DFT results

compound & space group & case & method & result \\
\hline
WAl$_2$ & Cmcm & - & TM & density of states N(E) averaged over approximately E$_F$ ± 0.2 eV 0.262 states/eV per atom \\
Y$_2$NiIn & P4/mmm & - & r2SCAN & density of states N(E) averaged over approximately E$_F$ ± 0.2 eV 0.577 states/eV per atom; polarization-averaged intraband plasma energy 4.794 eV; basal-plane Drude plasma energy ħω_p 4.858 eV; Drude ħω_p (c-axis component) 4.663 eV; direction-averaged ρλ 13.53 10⁻¹⁶ Ω m²; basal-plane ρλ 13.15 10⁻¹⁶ Ω m² \\
HfAgZn$_2$ & F$\bar{4}$3m & - & HSE06 & density of states N(E) averaged over approximately E$_F$ ± 0.2 eV 0.303 states/eV per atom; avg. Fermi velocity v$_F$ 8.118 10⁵ m/s; G$_{Hill}$ 30.45 GPa; aggregate Young's modulus Y (VRH) 83.63 GPa; elastic stiffness c11 127.3 GPa; elastic stiffness c12 101.5 GPa \\
K2HfTaO6 & Fm-3m & - & LDA & density of states N(E) averaged over approximately E$_F$ ± 0.2 eV 0.493 states/eV per atom \\
LaMg & Cmcm & lattice fixed to that of LaIn & r2SCAN & density of states N(E) averaged over approximately E$_F$ ± 0.2 eV 1.933 states/eV per atom; avg. Fermi velocity v$_F$ 2.172 10⁵ m/s; polarization-averaged intraband plasma energy 3.264 eV; direction-averaged ρλ 13.29 10⁻¹⁶ Ω m² \\
HfNb$_3$CN$_3$ & Pm$\bar{3}$m & - & r2SCAN & density of states N(E) averaged over approximately E$_F$ ± 0.2 eV 0.462 states/eV per atom \\
CaScGe2 & Amm2 & - & HSE06 & density of states N(E) averaged over approximately E$_F$ ± 0.2 eV 0.453 states/eV per atom; avg. Fermi velocity v$_F$ 4.542 10⁵ m/s \\
CaLaNi2Si4 & Amm2 & +3% biaxial strain in the (100) plane & TM & density of states N(E) averaged over approximately E$_F$ ± 0.2 eV 0.442 states/eV per atom \\